{"compound": "3C-SiC (F-43m) with Sn on 1.56% of the C sites (7.6×10²⁰ cm⁻³)", "system": "periodic array of neutral dopants, at the undoped r2SCAN lattice, no spin-orbit coupling", "method": "LAK on r2SCAN geometries", "remark": "the same calculation in HSE06 missed its lab check; other states lie between the host-like edges", "calculated bandgap shift upon doping, measured between the host-like band edges [eV]": 0.093}
{"compound": "perovskite compound CaHfO3", "system": "space group Pnma, zero stress, pseudocubic axes with a ≤ b ≤ c", "method": "PBEsol on r2SCAN+rVV10 geometries", "remark": "not checked against measurements", "mean O Born charge Z* parallel to a [e]": -2.64, "bb component of the Born effective charge tensor averaged over O sites [e]": -2.69, "average c-axis Born charge of oxygen [e]": -2.69}
{"compound": "amorphous form of InGaZnO4", "system": "Zn atom (bonded to 4 O; 2.91 Å from the defect) at an O vacancy holding one H (charge -1; as H on metal; the missing O was bonded to 1 Ga and 2 Zn; nearest metals Zn at 1.9 Å, Ga at 2.0 Å, Zn at 2.1 Å, Ga at 2.6 Å and Zn at 2.9 Å)", "method": "LAK on r2SCAN geometries", "remark": "such values missed their lab check; a learned potential made the glass; metals trap two of the electrons, and in HSE06 such forms are almost never as stable as charge +1; includes a lasting rearrangement of the glass", "nuclear quadrupole coupling constant C_Q of ⁶⁷Zn [MHz]": -9.2}
{"compound": "wurtzite AlN with Ca on 4.17% of the cation sites and Hf on 4.17% of the cation sites", "system": "stress-free, one quasi-random Al44Ca2Hf2N48 cell", "method": "r2SCAN+rVV10", "mean Z*⊥(N), perpendicular to c [e]": -2.57, "average cc component of the Born effective charge tensor of N [e]": -2.74}
{"compound": "diamond cubic Si", "space_group": "Fd-3m", "system": "Pt on Si's site, charge -1, spin 1/2, about C1 symmetry, nucleus: Pt with 4 Si at 2.31 to 2.34 Å, part of the defect and with the most spin", "method": "r2SCAN on HSE06 geometries", "remark": "not the lowest state that a search found; the ground state is unsure", "local spin population from Voronoi analysis [electrons]": 0.214}
{"compound": "amorphous TiO2 with 4.1 OH/nm²", "system": "reaction [C6H6N]* + MoCl5 → Cl* + [C6H6N]MoCl4 at a full inhibitor layer of aniline (bound by aniline + OH* → C6H6N* + H2O; 2.7 per nm²), 1.46 nm² supercell, gas pressure 10 Pa", "method": "transition-state theory on optB88-vdW//r2SCAN+rVV10", "remark": "not checked against measurements; in the adsorbed product the ligand only bridges to the surface; one patch of a glass that a learned potential made; with estimated vibrations", "log10 of the desorption rate constant of the gaseous product in s⁻¹ at 400 °C": 12.3}
{"compound": "the gas-phase dissociative ionization e⁻ + SrS → Sr⁺ + S + 2 e⁻", "method": "ωB97M-V//ωB97X-D3(BJ)", "remark": "not checked against measurements", "reaction threshold energy from thermochemistry at 0 K [eV]": 9.13}
{"compound": "wurtzite Al0.67Sc0.33N with Ti on 12.5% of the cation sites and compensating vacancies on 4.17% of the cation sites", "system": "stress-free, one quasi-random Al24Sc16Ti6N48 cell, uniform polarization reversal through the layered hexagonal structure", "method": "HSE06 on r2SCAN+rVV10 geometries", "calculated energy band gap (at the transition state) [eV]": 2.55}
{"compound": "CH4 adsorbed on bare MgO(100)", "system": "coverage 0.71 per nm², intact", "method": "r2SCAN+rVV10", "adsorbate net charge from Bader analysis [e]": -0.03, "VL shift upon adsorption [eV]": -0.05}
{"compound": "Ge(100)-(2×1), with one H on each dimer atom", "system": "ordered monolayer of the alkene C6H12 (Ge-H* + R-CH=CH2 → Ge-CH2CH2R*, R = butyl), 3.13 molecules per nm², 1 per cell", "method": "r2SCAN+rVV10 on rev-vdW-DF2 geometries", "remark": "not checked against measurements", "per-molecule reaction energy ΔEr (from the uncoated surface and gaseous reactant, ΔEr < 0 favorable) [eV]": -1.73}
{"compound": "monoclinic ZrO2", "space_group": "P21/c", "system": "vacancy of O next to a vacancy of Zr, charge -3, spin 1/2, on the O site with 3 Zr at a mean 2.09 Å, about C1 symmetry, nucleus: Zr with 7 O at 2.06 to 2.28 Å, 3.39 Å from the atom with the most spin", "method": "r2SCAN on HSE06 geometries", "remark": "not checked against measurements", "quadrupole interaction constant eQV_zz/h for zirconium-91 [MHz]": -25.6}
{"compound": "amorphous SiO2 with 4.1 OH/nm²", "system": "reaction O-H* + Ru(chd)(CO)3 → O-Ru(CO)3(chd·H)* (Ru(chd)(CO)3 = tricarbonyl(1,3-cyclohexadiene)ruthenium) at a full inhibitor layer of bis(dimethylamino)dimethylsilane (bound by SiMe2(NMe2)2 + H* → SiC4H12N* + C2H7N; 2.1 per nm²), less one molecule per cell,, 1.45 nm² supercell, gas pressure 10 Pa", "method": "transition-state theory on optB88-vdW//r2SCAN+rVV10", "remark": "not checked against measurements; an unconfirmed saddle; one patch of a glass that a learned potential made; the reference layer relaxed to a lower form; the slab has a lower form; with estimated vibrations", "common logarithm of the forward reaction rate coefficient (per second, from the adsorbed state) at 250 °C": 0.8}
{"compound": "extra Ru atom in phosphosilicate glass with one P to eight Si", "system": "lowest-energy site per supercell, averaged over supercells", "method": "r2SCAN+rVV10 on r2SCAN geometries", "remark": "not checked against measurements; the glass is a bond-switching model", "(2+/1+) charge transition level above the VBM [eV]": 1.69, "(1+/0) charge transition level above the VBM [eV]": 2.87, "acceptor ionization energy (0/1-) [eV]": 4.03}
{"compound": "HfF4 in amorphous form", "system": "ligand transfer F* + Si(CH3)4 → CH3* + SiF(CH3)3, which hands CH3 to a top Hf atom (originally bonded to 6 F), A = 1.39 nm² per surface cell", "method": "transition-state theory on HSE06-D3(BJ)//r2SCAN+rVV10", "remark": "r2SCAN+rVV10 missed its lab check on barriers; one site of one small amorphous model; the barrier may be largely the molecule's release from another site", "log10 of the unimolecular rate constant in s⁻¹ at 150 °C, adsorbed state to transition state": -5.2, "log10 of the unimolecular rate constant in s⁻¹ at 250 °C, adsorbed state to transition state": -2.1, "log10 of the unimolecular rate constant in s⁻¹ at 350 °C, adsorbed state to transition state": 0.1}
{"compound": "W", "space_group": "Im-3m", "system": "unsupported nanowire of diameter 0.94 nm with its axis along [111], made, 12 atoms per period", "method": "DFT-r2SCAN", "fractional coordination loss 1 − ⟨Z⟩/Z_bulk of the ideal cut (neighbors within 3.3 Å) [%]": 29, "proportion of under-coordinated atoms in the unrelaxed, as-cut geometry [%]": 75}
{"compound": "surface-bound SiH3OH on silicon-terminated Mo3Si(110)", "method": "RPBE//rev-vdW-DF2", "remark": "the same calculation in rev-vdW-DF2 missed its lab check on binding energies", "ΔG_ads (harmonic approximation, 200 °C, 10 Pa) [eV]": 0.35, "ΔG_ads (harmonic approximation, 300 °C, 10 Pa) [eV]": 0.62, "ΔG_ads (harmonic approximation, 400 °C, 10 Pa) [eV]": 0.89}
{"compound": "bare Mo(110) surface", "system": "reaction Ru(EtCp)2 → C14H17Ru* + H* (by C-H scission; Ru(EtCp)2 = bis(ethylcyclopentadienyl)ruthenium) at a full inhibitor layer of (dimethylamino)trimethylsilane (bound by SiMe3(NMe2) → SiC5H14N* + ½ H2; 2.0 per nm²), 1.54 nm² supercell, gas pressure 10 Pa", "method": "transition-state theory on r2SCAN+rVV10", "remark": "not checked against measurements; assumes that the H is carried off; the inhibitors move aside, over an unknown barrier; with estimated vibrations", "log₁₀ of the net reaction rate per surface site (s⁻¹) at 150 °C, side reactions ignored": -5.2, "log₁₀ of the net reaction rate per surface site (s⁻¹) at 250 °C, side reactions ignored": -4.5, "log₁₀ of the net reaction rate per surface site (s⁻¹) at 350 °C, side reactions ignored": -4.0}
{"compound": "initially clean Pt(111) after adsorption of 1.2 Cl atoms per nm²", "system": "removal of one surface atom as Pt(g), A = 0.80 nm² per surface cell", "method": "r2SCAN+rVV10", "remark": "not checked against measurements; an upper bound; r2SCAN+rVV10's magnetism here may be an artefact", "energy cost of removal at the easiest site found, with any ligands abstracted from the surface [eV]": 6.89}
{"compound": "interstitial aluminum impurity in amorphous hydrogenated silicon-rich nitride (SiN:H, 13% H)", "system": "in charge state +3, EF = (E_VBM + E_CBM)/2, averaged over the most favourable site per cell", "method": "r2SCAN+rVV10 on r2SCAN geometries", "remark": "not checked against measurements; the glass is a bond-switching model", "E_sol (ref. bulk Al) [eV]": 3.48, "dissolution energy with respect to a free Al atom [eV]": -0.26}
{"compound": "amorphous In-Ga-Zn oxide (In:Ga:Zn = 1:2:1)", "system": "O atom (bonded to 1 Ga and 3 Zn; 3.90 Å from the defect) at an O vacancy (charge +2; the missing O was bonded to 1 In and 2 Ga; nearest metals In at 1.8 Å, Ga at 2.1 Å, Ga at 2.9 Å, Zn at 3.2 Å and Ga at 3.3 Å)", "method": "DFT-r2SCAN", "remark": "such values missed their lab check; a learned potential made the glass", "electric quadrupole coupling constant C_Q of the O-17 nucleus [MHz]": -4.01, "asymmetry ηQ of the quadrupole coupling tensor": 0.46}
{"compound": "the reaction HCOOH* → HCOO* + H* on Ru(0001) precovered with 1.3 PhEt per nm²", "system": "1.59 nm² cell, PhEt: ethylbenzene", "method": "rev-vdW-DF2", "O-H bond length in the transition state (breaking bond) [Å]": 1.35, "abs(ν_imag) at the TS, rigid slab [1/cm]": 1039, "Q_ads^TS (Bader, net) [e]": -0.42, "ΔE_ZPE‡ for the forward reaction [eV]": -0.17}
{"compound": "gas-phase reaction SiH3(NSi2H6) + HF → SiH2F(NSi2H6) + H2", "system": "NSi2H6: disilylamido", "method": "CCSD(T)//PBE0-D3(BJ)", "enthalpy of reaction at 298 K [kJ/mol]": -137.8}
{"compound": "gas-phase dissociation Mg(NH2)(OtBu) → Mg(NH2) + OtBu", "method": "PBE0-D3(BJ)//ωB97X-D3(BJ)", "remark": "not checked against measurements", "bond dissociation energy D_0 [eV]": 3.92}
{"compound": "amorphous indium gallium zinc oxide (In:Ga:Zn = 2:1:3 in atomic ratio) with interstitial hydrogen", "system": "number of atoms: 162, sample index: 3", "method": "DFT-HSE06", "remark": "a learned potential made the glass; the activation energy is too high, to judge by measurements", "long-range migration barrier from the lowest-energy site, charge state +1 [eV]": 1.30}
{"compound": "180° domain wall on the (21-30) plane in wurtzite BeO", "system": "IDB* structure, kink-kink separation 2.5 cells, kink-mediated wall motion using the existing kinks, ε_biax = +2% (⊥ polar axis)", "method": "r2SCAN+rVV10", "remark": "not checked against measurements", "domain wall formation energy (DWE) [mJ/m²]": 236.2, "areal energy barrier for rigid domain-wall motion by one step [mJ/m²]": 176.0, "electric field at which the barrier to whole-wall motion vanishes at 0 K [MV/cm]": 31, "ΔP between the adjacent domains [μC/cm²]": 237.6}
{"compound": "isolated neutral Mo–Ir atom pair", "system": "lowest-energy state found, with respect to the isolated atoms", "method": "scalar-relativistic r2SCAN", "remark": "not checked against measurements", "potential energy of interaction with the atoms 0.8 Å apart [eV]": 663.9, "potential energy of interaction with the atoms 0.9 Å apart [eV]": 392.3, "potential energy of interaction with the atoms 1 Å apart [eV]": 234.4}
{"compound": "rutile TiO2 with 1 Ti replaced by Be and 2 interstitial hydrogen in a supercell of 16 formula units", "system": "most stable ordering identified (P1), optimized at zero stress, undistorted rutile axes labeled so that a ≤ b", "method": "DFT-PBEsol", "remark": "not checked against measurements; the rutile cell is partly reconstructed; the rutile cell can't hold a distortion that may lower it; the cell is polar, so this may be a frozen ferroelectric's response; undoped rutile TiO2 comes out much too soft; includes local shifts around the defects", "ionic polarisation using formal charges [μC/cm²]": 15.2}
{"compound": "IrCl* → Ir* + Cl* on Si-precovered Ir(111) (16.5 Si/nm²)", "system": "lateral cell area: 1.03 nm²", "method": "rev-vdW-DF2", "remark": "the layer has a lower arrangement that the search missed; the saddle has no imaginary mode on a rigid slab; the surface itself rearranges; counts from the reactant's rearranged layer; the top may be too high, as its layer is in a higher form than the reactant's; the layer is metastable", "Ir-Cl bond length in the transition state (breaking bond) [Å]": 2.45, "Q_ads^TS (Bader, net) [e]": -1.73, "ΔE_ZPE‡ for the forward reaction [eV]": -0.01}
{"compound": "amorphous HfO2 on an amorphous In3GaZn2O8 substrate", "system": "O atom (bonded to 4 Hf at 2.03 to 2.32 Å; 2.5 Å from the defect's centre; 3.3 Å into the amorphous HfO2 from the interface) at an O vacancy (charge 0; 4.4 Å into the amorphous HfO2 from the interface) in a stack", "method": "r2SCAN ΔSCF on HSE06 geometries", "remark": "atoms' shifts narrowly missed their lab check; one small model of the interface; includes this model's interface dipole", "O 1s binding energy shift relative to the average inside the defect-free amorphous In3GaZn2O8 [eV]": -0.10}
{"compound": "CH2CHOH adsorbed on the Ni (111) facet", "method": "detailed balance with unit sticking on optB88-vdW//rev-vdW-DF2", "remark": "the same calculation in rev-vdW-DF2 missed its lab check on binding energies", "base-10 logarithm of the desorption rate constant in s⁻¹ at 200 °C": 6.7, "base-10 logarithm of the desorption rate constant in s⁻¹ at 300 °C": 8.5, "base-10 logarithm of the desorption rate constant in s⁻¹ at 400 °C": 9.8}
{"compound": "ZrCp(NMe2)3 adsorbed on amorphous HfO2 with 6.7 OH per nm²", "system": "undissociated, 0.84 molecules/nm²", "method": "r2SCAN+rVV10", "remark": "not checked against measurements; one small patch, and a learned potential made the glass; a bond of the surface opens", "E_ads (negative for stable adsorption) [eV]": -1.68}
{"compound": "RuH(PF3)3* → RuH(PF3)2* + PF3* on Al-terminated RuAl(100)", "method": "harmonic transition-state theory on optB88-vdW//rev-vdW-DF2", "remark": "the same calculation in rev-vdW-DF2 missed its lab check on barriers; only an estimate, as no saddle converged", "log₁₀ of the forward rate constant kf (s⁻¹) at 200 °C": 7.0, "log₁₀ of the forward rate constant kf (s⁻¹) at 300 °C": 8.1, "log₁₀ of the forward rate constant kf (s⁻¹) at 400 °C": 8.9}